Calculated properties

amorphous gallium zinc oxide with an atomic Ga:Zn ratio of 1:2, O atom (neighbours Ga at 1.88 Å (which has 3 O), Zn at 1.95 Å (4 O), Zn at 2.01 Å (4 O), Zn at 2.17 Å (4 O); 3.53 Å from the defect) at an O vacancy holding one H (charge 0; as H on metal; the missing O was bonded to 2 Ga and 1 Zn; nearest metals Zn at 1.6 Å, Ga at 1.9 Å, Ga at 2.1 Å, Zn at 3.1 Å and Zn at 3.5 Å)
functional: HSE06 on r2SCAN geometries
remark: not checked against measurements; a learned potential made the glass; this form is never the stable one in HSE06
¹⁷O isotropic hyperfine coupling constant: -56.3 MHz
principal value of A(¹⁷O) with the smallest magnitude: -40.6 MHz
oxygen-17 principal hyperfine parameter A of intermediate magnitude: -41.1 MHz
oxygen-17 principal hyperfine parameter A of largest magnitude: -87.2 MHz

amorphous InGaZnO_x (In/Ga/Zn molar ratio 5/1/6), O atom (neighbours Zn at 1.97 Å (which has 5 O), Zn at 1.99 Å (5 O), Zn at 2.01 Å (5 O), In at 2.17 Å (5 O); 2.9 Å from the defect) at an O vacancy holding one H (charge 0; as H on metal; the missing O was bonded to 1 In, 1 Ga and 2 Zn; nearest metals Ga at 1.6 Å, In at 2.0 Å, Zn at 2.6 Å, Zn at 2.7 Å and Zn at 2.7 Å)
functional: LAK on r2SCAN geometries
remark: not checked against measurements; a learned potential made the glass; it may ionize in a larger cell; this form is never the stable one in HSE06
¹⁷O isotropic hyperfine coupling constant: -46.0 MHz
principal value of A(¹⁷O) with the smallest magnitude: -35.4 MHz
oxygen-17 principal hyperfine parameter A of intermediate magnitude: -35.6 MHz
oxygen-17 principal hyperfine parameter A of largest magnitude: -67.0 MHz

amorphous indium gallium oxide with an atomic In:Ga ratio of 1:2, O atom (neighbours Ga at 1.86 Å (which has 4 O), Ga at 1.97 Å (4 O), Ga at 2.07 Å (5 O); 1.7 Å from the defect) at an O vacancy holding one H (charge 0; as H on metal; the missing O was bonded to 4 Ga; nearest metals Ga at 1.7 Å, Ga at 2.0 Å, Ga at 2.1 Å, Ga at 2.1 Å and Ga at 3.3 Å)
functional: LAK on r2SCAN geometries
remark: not checked against measurements; a learned potential made the glass; this form is never the stable one in HSE06
¹⁷O isotropic hyperfine coupling constant: -82.0 MHz
principal value of A(¹⁷O) with the smallest magnitude: -66.0 MHz
oxygen-17 principal hyperfine parameter A of intermediate magnitude: -67.0 MHz
oxygen-17 principal hyperfine parameter A of largest magnitude: -113 MHz

a-Ga2O3, O atom (neighbours Ga at 1.84 Å (which has 4 O), Ga at 1.85 Å (4 O), Ga at 2.09 Å (4 O); 2.84 Å from the defect) at an O vacancy with one H 2.5 Å away (charge 0; as H on metal; the missing O was bonded to 3 Ga; the metals nearest to the vacant site are Ga at 1.8 Å, Ga at 1.8 Å, Ga at 2.5 Å, Ga at 3.1 Å and Ga at 3.4 Å)
functional: HSE06 on r2SCAN geometries
remark: not checked against measurements; a learned potential made the glass; this form is never the stable one in HSE06
¹⁷O isotropic hyperfine coupling constant: -94.0 MHz
principal value of A(¹⁷O) with the smallest magnitude: -83.0 MHz
oxygen-17 principal hyperfine parameter A of intermediate magnitude: -84.0 MHz
oxygen-17 principal hyperfine parameter A of largest magnitude: -115 MHz

amorphous indium zinc oxide with an atomic In:Zn ratio of 1:5, O atom (neighbours Zn at 1.99 Å (which has 4 O), Zn at 2.01 Å (3 O), Zn at 2.02 Å (4 O), In at 2.19 Å (5 O); 2.57 Å from the defect) at an O vacancy with one H 3.3 Å away (charge 0; as H on metal; the missing O was bonded to 4 Zn; the metals nearest to the vacant site are In at 1.8 Å, Zn at 2.0 Å, Zn at 2.1 Å, In at 2.5 Å and Zn at 3.4 Å)
functional: DFT (r2SCAN)
remark: not checked against measurements; a learned potential made the glass; it may ionize in a larger cell; this form is never the stable one in HSE06
¹⁷O isotropic hyperfine coupling constant: -69.2 MHz
principal value of A(¹⁷O) with the smallest magnitude: -58.4 MHz
oxygen-17 principal hyperfine parameter A of intermediate magnitude: -58.6 MHz
oxygen-17 principal hyperfine parameter A of largest magnitude: -90.6 MHz

amorphous InGaZnO_x (In/Ga/Zn molar ratio 2/1/2), O atom (neighbours Zn at 1.98 Å (which has 4 O), In at 2.11 Å (6 O), In at 2.14 Å (3 O); 3.4 Å from the defect) at an O vacancy holding one H (charge 0; as H on metal; the missing O was bonded to 2 In and 1 Ga; nearest metals Ga at 1.6 Å, In at 1.7 Å, Ga at 3.3 Å, In at 3.4 Å and Zn at 3.5 Å)
functional: HSE06 on r2SCAN geometries
remark: not checked against measurements; a learned potential made the glass; it may ionize in a larger cell; this form is never the stable one in HSE06
¹⁷O isotropic hyperfine coupling constant: -40.9 MHz
principal value of A(¹⁷O) with the smallest magnitude: -27.1 MHz
oxygen-17 principal hyperfine parameter A of intermediate magnitude: -27.6 MHz
oxygen-17 principal hyperfine parameter A of largest magnitude: -68.1 MHz

amorphous InGaZnO_x (In/Ga/Zn molar ratio 3/1/1), O atom (neighbours Zn at 1.94 Å (which has 4 O), In at 2.13 Å (4 O), In at 2.13 Å (5 O); 3.48 Å from the defect) at an O vacancy holding one H (charge 0; as H on metal; the missing O was bonded to 2 In and 1 Zn; nearest metals In at 1.9 Å, Zn at 2.0 Å, In at 2.5 Å, Ga at 3.3 Å and In at 3.5 Å)
functional: DFT (r2SCAN)
remark: not checked against measurements; a learned potential made the glass; it may ionize in a larger cell; this form is never the stable one in HSE06
¹⁷O isotropic hyperfine coupling constant: -26.3 MHz
principal value of A(¹⁷O) with the smallest magnitude: -19.2 MHz
oxygen-17 principal hyperfine parameter A of intermediate magnitude: -19.3 MHz
oxygen-17 principal hyperfine parameter A of largest magnitude: -40.3 MHz

amorphous InGaZnO4 with a low mass density of 4.75 g cm⁻³, O atom (neighbours Ga at 1.85 Å (which has 4 O), In at 2.09 Å (4 O), Zn at 2.10 Å (4 O), In at 2.28 Å (6 O); 3.11 Å from the defect) at an O vacancy holding one H (charge 0; as H on metal; the missing O was bonded to 3 In; nearest metals In at 1.8 Å, In at 2.0 Å, In at 2.2 Å, Zn at 3.1 Å and Zn at 3.3 Å)
functional: LAK on r2SCAN geometries
remark: not checked against measurements; a learned potential made the glass; it may ionize in a larger cell; this form is never the stable one in HSE06
¹⁷O isotropic hyperfine coupling constant: -58.8 MHz
principal value of A(¹⁷O) with the smallest magnitude: -49.8 MHz
oxygen-17 principal hyperfine parameter A of intermediate magnitude: -49.9 MHz
oxygen-17 principal hyperfine parameter A of largest magnitude: -76.7 MHz

amorphous Ga-Zn oxide (Ga:Zn = 2:1), O atom (neighbours Ga at 1.80 Å (which has 4 O), Ga at 1.85 Å (4 O), Zn at 1.97 Å (4 O); 2.37 Å from the defect) at an O vacancy (charge +1; the missing O was bonded to 2 Ga and 1 Zn; nearest metals Ga at 1.7 Å, Zn at 2.3 Å, Ga at 3.1 Å, Ga at 3.3 Å and Ga at 3.4 Å)
functional: HSE06 on r2SCAN geometries
remark: not checked against measurements; a learned potential made the glass; it may ionize in a larger cell; this form is never the stable one in HSE06
¹⁷O isotropic hyperfine coupling constant: -100 MHz
principal value of A(¹⁷O) with the smallest magnitude: -88.0 MHz
oxygen-17 principal hyperfine parameter A of intermediate magnitude: -89.0 MHz
oxygen-17 principal hyperfine parameter A of largest magnitude: -123 MHz